monoclinic VMoO2 (Pc, #7) / r2SCAN+U+rVV10 / shear modulus G: 66 GPa / tensile modulus: 175 GPa
CdZn4Te5 (I-4) / G0W0 with spin-orbit coupling / computed band-gap energy: 2.1 eV
cubic CaCu6O8 (Fm-3m, #225), point defect P_i / r2SCAN / ΔV on adding one P atom: 59.3 Å^3 / change in total magnetic moment of the cell on adding one P atom: -3.73 μB
(112) monoclinic Zr2NiGe2 surface (C2/m, #12), spin-paired calculation / LDA / γ_surf: 2.1 J/m²
orthorhombic AlAsTe (Pnma, #62) / the study of doping limits (r2SCAN+rVV10, against HSE06's band edges) / p-type dopability limit above the valence band edge: 0.25 eV
CaMn3(P2O7)2 (P21/c) / r2SCAN+U (remark: the magnetic order is undecided) / maximum on-site magnetic moment: 4.27 μB / magnetization: 0.22 T / min(E_non-FM) − EFM: -4 meV per magnetic atom
hexagonal YHf3N4 (P6_3/mmc, #194), point defect O_i / PBEsol / binding energy for single-O insertion: 1.61 eV / ΔV on adding one O atom: 11.1 Å^3 / change in total magnetic moment of the cell on adding one O atom: 0.00 μB
hexagonal Sc5Si3 (P6_3/mcm, #193) / r2SCAN with the RPA's correction / RPA-corrected average energy of a set of vacancies: 2.12 eV